When an O atom (bonded to 2 Ga and 1 Zn; 3.05 Å from the defect) at an O vacancy (charge +2; the missing O was bonded to 1 In and 2 Ga; nearest metals Ga at 2.3 Å, In at 2.3 Å, Ga at 2.8 Å, Ga at 3.2 Å and Ga at 3.2 Å) in amorphous InGaZnO_x (In/Ga/Zn molar ratio 1/3/2) is calculated with LAK on r2SCAN geometries (remark: such values missed their lab check; a learned potential made the glass; the sign means little, as η is near 1), the nuclear quadrupole coupling constant C_Q of ¹⁷O is -4.14 MHz. When dissociative ionization of gas-phase SiOI by electron impact to give SiI⁺ + O + 2e⁻ is calculated with PBE0-D3(BJ)//ωB97X-D3(BJ) (remark: not checked against measurements), the thermochemical threshold at 0 K is 12.84 eV. We ran r2SCAN + transition-state theory on interstitial H in amorphous In-Ga-Zn oxide (In:Ga:Zn = 1:4:1) (174-atom sample no. 8) (remark: a learned potential made the glass; the activation energy is too high, to judge by measurements) and found that its lg(D / cm² s⁻¹) at 100 °C, Fermi level at EC, with trapping at charge -1 is -19.7, its lg(D / cm² s⁻¹) at 200 °C, Fermi level at EC, with trapping at charge -1 is -15.6, its lg(D / cm² s⁻¹) at 300 °C, Fermi level at EC, with trapping at charge -1 is -12.9 and its lg(D / cm² s⁻¹) at 400 °C, Fermi level at EC, with trapping at charge -1 is -11.0. We ran a mean-field microkinetic model on optB88-vdW//rev-vdW-DF2 (worse than guessing on published processes) on the NiSi film grown by thermal ALD from sequential Ni(CH2CHCH2)2 and SiH2Cl2 exposures, in that order, on Ni/Si-terminated NiSi(111) (doses: 10 Pa for 2 s then 100 Pa for 10 s, with 5 s purges) (remark: this model missed its lab check; growth from the precursor alone may be false; the model has no sink for the precursor's carbon, so any that stays limits growth; no growth of NiSi, with solid C favoured; that may be false, as this functional puts deposition too far uphill; not yet steady) and found that its net areal density of Ni atoms added per cycle at 200 °C is 0.014 atoms/nm² and its net areal density of Si atoms added per cycle at 200 °C is 0.0066 atoms/nm². When D022 Al3Ta [I4/mmm] ((100) top surface, current along [010], single crystal with fully diffuse surfaces, D022 structure) is calculated with r2SCAN + a Boltzmann size-effect model (remark: not checked against measurements; its bulk resistivity comes from a calculation that missed its lab check), the resistivity of a 5 nm wide square wire at 295 K is 143 micro-ohm cm, the resistivity of a 10 nm wide square wire at 295 K is 85.3 micro-ohm cm and the resistivity of a 20 nm wide square wire at 295 K is 55.1 micro-ohm cm. When the gas-phase reaction Ba(NEtMe)2 → BaH(NEtMe) + MeN=CHMe is calculated with transition-state theory on PBE0-D3(BJ) (remark: not checked against measurements; the saddle lies below the separated products), the log10 of the high-pressure-limit unimolecular rate constant k∞ in s⁻¹ at 200 °C is 1.5, the log10 of the high-pressure-limit unimolecular rate constant k∞ in s⁻¹ at 300 °C is 4.4 and the log10 of the high-pressure-limit unimolecular rate constant k∞ in s⁻¹ at 400 °C is 5.8. We ran PBE0-D3(BJ)/SMD//B3LYP-D4 on the aqueous cleavage of the Si-C bond of Si(OH)3-CH2OH (a cluster model of a low-k film, as made or after a plasma) by acid hydrolysis with H3O⁺ (extra explicit H2O: 3, etchant: 1 mol/L, mechanism: dissociative) (remark: this method missed its lab check; probably too high, as the hydronium must stay beside the bond) and found that its Gibbs free energy of activation ΔG‡ at 25 °C for the greatest climb from the reactants or any previously reached minimum is 177.0 kJ mol⁻¹ and its log10 k (Eyring, per bond, k in s⁻¹, 25 °C, 1 M etchant) is -18.2. We ran B3LYP-D4/C-PCM on the aqueous cleavage of the Si-O bond of Si(OCH3)2(CH2OC(O)(C(CH3)(=CH2)))-OCH3 by acid hydrolysis with H3O⁺ (3 further explicit waters, etchant at 1 mol/L, associative path) (remark: this method missed its lab check; probably too high, as the hydronium must stay beside the bond) and found that its Gibbs free energy rise ΔG (25 °C, between the two barrier-defining points of ωB97M-V) is 70.9 kJ mol⁻¹. When an isolated GaN(11-20) slab of 10 cation planes built from the P6_3mc wurtzite phase (clean slab with optimized in-plane lattice vectors, areas as cleaved) is calculated with r2SCAN on r2SCAN+rVV10 geometries (remark: not checked against measurements), the γ_surf (mean of both faces) is 1.96 J/m^2, the ΔE vs. bulk WZ (P63mc) is 349.8 meV per cation and the abs(E_vac(top face) − E_vac(bottom face)) is 0.00 eV. We ran ωB97X-D3(BJ) on gaseous RuCp(allyl) (name: (allyl)(cyclopentadienyl)ruthenium) and found that its Hirshfeld charge of the ruthenium atom is 0.33 e, its Hirshfeld charge of the cyclopentadienyl ligand is -0.13 e and its net Hirshfeld charge on the allyl ligand is -0.19 e. When gaseous PtCl2(CO) (name: carbonyldichloroplatinum) is calculated with ωB97X-D3(BJ), the central atom–ligand distance d(Pt–Cl) is 2.251 Å, the Pt–C separation is 1.790 Å, the C–Pt–Cl angle is 97 deg and the chlorine–platinum–chlorine angle is 165 deg. When the gas-phase dissociative electron attachment e⁻ + WS2 → WS + S⁻ is calculated with r2SCAN-D4//ωB97X-D3(BJ) (remark: not checked against measurements; a ground state's spin is unsure), the thermochemical threshold at 0 K is 3.63 eV. When the reaction SiO* → O* + Si* on Si-terminated MnP-type RhSi(011) (axes b < a < c) is calculated with rev-vdW-DF2 (remark: this method missed its lab check), the activation energy from the adsorbed reactant is 1.27 eV and the transition-state energy relative to the gas-phase reactant is -1.72 eV. We ran optB88-vdW//rev-vdW-DF2 on the reaction SiH2CH3* → SiHCH3* + H* on Si-terminated TaSi2(10-12) (remark: not checked against measurements; the surface itself rearranges) and found that its ΔrE for separately adsorbed species is -0.42 eV. When the reaction SiH2Cl2(g) → SiH2Cl* + Cl* (dissociative adsorption) at the two atoms of one dimer (bare Ge and bare Ge) on hydrogen-covered Si0.75Ge0.25 (001) surface with 2×1 periodicity, apart from the reaction site, with in-plane lattice constrained to silicon (ε = −1.0%) (2.36 nm² supercell) is calculated with transition-state theory on HSE06-D3(BJ)//r2SCAN+rVV10 with a ωB97M-V cluster correction (remark: r2SCAN+rVV10 missed its lab check on barriers; one random arrangement of the alloy), the log10 k_ads→TS (k in s⁻¹) at 800 °C is 9.7 and the log10 k_ads→TS (k in s⁻¹) at 1000 °C is 10.0. When gaseous InBr3(NHMe2)⁻ (doublet, anion of: tribromo(dimethylamine)indium) is calculated with ωB97X-D3(BJ), the length of the shortest bond between central In and ligand Br is 2.637 Å, the largest In–Br separation between centre and ligand is 2.699 Å, the In–N separation is 2.390 Å, the minimum bond angle θ(Br–In–Br) is 107 deg, the largest Br–In–Br bond angle is 133 deg and the smallest ∠(Br–In–N) is 81 deg. When Zn-site Zr in indium gallium zinc oxide [R3m] (ordered approximant, 1e20 defects/cc, each with charge +2, excl. free-carrier scattering, directional avg.) is calculated with r2SCAN + T-matrix and Boltzmann transport (remark: this method missed its lab check on dopants that give free carriers; the defect's scattering is probably a little low; the real, disordered material conducts heat much less well), the LTC at room temperature with the defect modelled solely by changes in interatomic force constants is 22.2 W/m·K. We ran LC-ωPBE-D3(BJ)/SMD//B3LYP-D4 on the aqueous cleavage of the Si-Ge bond of Si(OSiH3)(GeH3)2-GeH3 (a cluster model of SiGe under its native oxide) by water (extra explicit H2O: 3, medium: pure water, mechanism: direct with no adduct) (remark: this method missed its lab check; the change with temperature is unreliable; ωB97M-V's barriers for Ge and SiGe are far above those from measured etch rates) and found that its log10 of the per-bond transition state theory rate in s⁻¹ at 80 °C in pure H2O is -2.4 and its log10 of the per-bond transition state theory rate in s⁻¹ at 160 °C in pure H2O is -1.0. We ran r2SCAN+rVV10 on polar orthorhombic (Pca21) ZrO2 with Mo on 12.5% of the cation sites and compensating vacancies on 6.25% of the cation sites (stress-free, one quasi-random Zr26Mo4O64 cell) (remark: not checked against measurements; uncertain, as one strain is very soft) and found that its VRH bulk modulus is 151 GPa and its modulus of rigidity (Hill average) is 69 GPa. When the etch step (*Ge)(*GeH)2GeH + H2O(g) + H2O(g) → (*Ge)(*GeH)2Ge(OH) + H2(g) + H2O(g) (H2O replacing H, with a second H2O as the proton's relay) on Ge(110), with one H on each top Ge atom (1.36 nm² cell) is calculated with RPBE//r2SCAN+rVV10 (remark: not checked against measurements), the total adsorption energy of the two co-adsorbed reactants (negative for exothermic adsorption) is -0.13 eV, the reaction energy ΔEr (free reactants → free products) is 0.10 eV, the relative energy of the adsorbed product state (separated reactants = 0) is 0.01 eV and the ΔE for desorbing both volatile reaction products is 0.09 eV. We ran DFT (PBEsol) on Hf0.5Zr0.5O2 (polar orthorhombic Pca2₁) doped with Ca on 3.12% of the cation sublattice and charge-balanced by vacancies on 1.56% of O sites ((111)-oriented film at 0% epitaxial strain, biaxial, one Zr16Hf15CaO63 special quasirandom structure, uniform switching through the t-phase) (remark: not checked against measurements) and found that its polarisation switching barrier is 47.2 meV per formula unit, its relative energy of the reversed state (initial state = 0, dopants not redistributed) is 15.8 meV per formula unit and its Psp (half the switching charge along c) is 49.6 μC/cm². We ran ωB97M-V/C-PCM//B3LYP-D4 on Si-Si oxidation in the SiH(SiH3)2-SiH3 silicon cluster model by H2SO5(aq) (extra explicit H2O: 3, etchant: 1 M and preassociated, oxidation: single-step) (remark: this method missed its lab check; the change with temperature is unreliable; probably too high, as this functional overestimates saddles with a long O-O bond) and found that its decadic logarithm of the Eyring–Polanyi rate per bond in s⁻¹ at 80 °C with the pre-formed etchant complex at 1 mol dm⁻³ is -9.8 and its decadic logarithm of the Eyring–Polanyi rate per bond in s⁻¹ at 130 °C with the pre-formed etchant complex at 1 mol dm⁻³ is -8.1. When the bond scission of adsorbed CH3OH that gives CH2OH* and H* on rhodium (211) is calculated with optB88-vdW//rev-vdW-DF2 (remark: not checked against measurements), the ΔrE for separately adsorbed species is -0.28 eV. We ran PBE0-D3(BJ)/SMD//B3LYP-D4 on Si–N bond rupture upon H3PO4 attack on the silicon nitride model compound Si(NH2)(OH)2-N(SiH3)2 in aqueous media (associative attack at 1 molar etchant, with 3 more water molecules included explicitly) (remark: this method missed its lab check; the change with temperature is unreliable; probably overstates the barrier, as another protonated group would leave first; ωB97M-V's Si-N barriers are far below those from measured etch rates) and found that its log10 k (Eyring, per bond, k in s⁻¹, 80 °C, 1 M etchant) is 6.9 and its log10 k (Eyring, per bond, k in s⁻¹, 160 °C, 1 M etchant) is 7.0.